Calculated properties

| Formula | System | Functional | Remark | Number of electrons the electrode gains from the defect, from Bader analysis | Q_Bader(O) [e] |
|---|---|---|---|---|---|
| interstitial O atom in a TiN(001)/amorphous HfO₂/TiN(001) structure with 5.2 O/nm² added | 1.8 Å from the outermost electrode layer at interface 2, areal density 8.6×10¹³ cm⁻² | GGA-PBEsol | one site in one model; the defect moves or rebonds away from this site | -0.86 | -1.16 |